Computed values

Calculations on the (100) surface of FeCo5Ga2 (P4/mmm) (slab: large) with the study of adsorption in BEEF-vdW (on RPBE's structures) yield a BEEF-vdW ensemble spread of the O* binding energy of 0.20 eV. Calculations on neutral V_Te in rhombohedral ErBiTe3 (No. 160) with r2SCAN+rVV10 (remark: 4f moments left out) yield a total magnetic moment difference (cell with one vacancy minus perfect cell) of 0.00 μB. Calculations on triclinic La5C2I9 (No. 2) with a learned potential, on slabs that it relaxed and DFT didn't yield an area-weighted surface energy of the Wulff shape (MLIP-relaxed slabs, no DFT relaxation) of 0.282 J/m2, a Wulff area fraction of the main facet family from slabs relaxed with a machine-learning potential but not with DFT of 19 %, an equilibrium crystal shape (ECS) flatness (slabs relaxed by ML potential, not DFT) of 1.09, an equilibrium crystal shape (ECS) elongation from MLFF-relaxed slabs without DFT relaxation of 1.15 and an equilibrium morphology sphericity (slabs optimised by ML potential, not by DFT) of 0.91. With r2SCAN+rVV10, we obtain for CaLa2Bi2 (I4/mmm) a mean surface energy of the equilibrium morphology of 0.72 J/m2, a flatness of the equilibrium crystal shape of 1, an equilibrium crystal shape (ECS) elongation of 1.03 and a formation energy ΔEf for a 5 nm crystallite of -0.838 eV per atom. Calculations on the (111) face of orthorhombic TaW3B4 (No. 25) with GGA-PBEsol yield a surface energy σ of 2.85 J/m2. Calculations on the (110) face of orthorhombic Sr2PdAl2 (No. 71) with r²SCAN yield a surface energy σ of 0.65 J/m2. Calculations on MgCoAl4 (Cmcm) with r²SCAN yield a ΔEf of -0.17 eV per atom. Calculations on rhombohedral Zr7TiO8Se8 (No. 146) with an optimally tuned hybrid (PBE-based) yield a tuned short-range Hartree–Fock exchange fraction of 27.4 % and a spread of the Wannier function used for tuning of 2.67 Å².